{"formula": "amorphous InGaZnO4 of low density (5.24 g/cm³)", "case": "O atom (neighbours Ga at 1.87 Å (which has 4 O), Ga at 1.88 Å (4 O), In at 2.20 Å (5 O)), defect-free, quenched sample 8, 1 eV broadening, energy scale calibrated to ZnO's measured peak", "xc": "LAK with a full core hole on r2SCAN geometries", "remark": "not checked against measurements; a learned potential made the glass", "O K-edge absorption cross section at the 1st of 3 peaks [Mb]": 1.10, "σ_abs at O K-edge peak 2 of 3 [Mb]": 0.41, "photoabsorption cross-section σ at the 3rd of 3 O K-edge peaks [Mb]": 0.38}